DFT results

Task: estimate the r2SCAN result for Hf2WPd [P4/mmm] (+1.5% uniaxial strain along [110]).
Answer: D(E) averaged from about 0.2 eV below to about 0.2 eV above E_F 0.645 states/eV per atom, average v_F 4.647 10⁵ m/s, strain energy 2.393 meV/atom and tension-positive uniaxial stress 2.707 GPa

Task: estimate the HSE06 result for IrCu3 [Pmm2].
Answer: D(E) averaged from about 0.2 eV below to about 0.2 eV above E_F 0.487 states/eV per atom

Task: estimate the HISS result for Zn4Si [Im-3m] (on the lattice of Au4Si).
Answer: D(E) averaged from about 0.2 eV below to about 0.2 eV above E_F 0.275 states/eV per atom

Q: What does r2SCAN give for Mn3Pd [Pm-3m]?
A: The D(E) averaged from about 0.2 eV below to about 0.2 eV above E_F is 0.814 states/eV per atom, the average v_F is 3.584 10⁵ m/s, the spin polarization P close to the Fermi level is -64.48 % and the maximum spin magnetic moment on a single atom is 3.591 Bohr magnetons.

Task: estimate the r2SCAN result for Ti4RuPd [P4/mmm] (-3% biaxial strain in the (001) plane) (remark: doubtful: the average over energy may be far from the value at the Fermi level itself, and can even change the other way).
Answer: D(E) averaged from about 0.2 eV below to about 0.2 eV above E_F 0.743 states/eV per atom

Task: estimate the HSE06 result for ZrMoSe3Te [P3m1] (-0.5% biaxial strain in the (0001) plane).
Answer: D(E) averaged from about 0.2 eV below to about 0.2 eV above E_F 0.274 states/eV per atom

Task: estimate the WC result for Ta6PtAg [Pm-3] (remark: doubtful: the average over energy may be far from the value at the Fermi level itself, and can even change the other way).
Answer: D(E) averaged from about 0.2 eV below to about 0.2 eV above E_F 1.136 states/eV per atom

Task: estimate the BEEF-vdW result for LiTiCu4 [F-43m].
Answer: D(E) averaged from about 0.2 eV below to about 0.2 eV above E_F 0.784 states/eV per atom